Crystal & Space group & Theory & net magnetic moment μ [μ_B/atom] \\
\hline
Na2MgPuS4 & P2/m & r²SCAN & 0.00 \\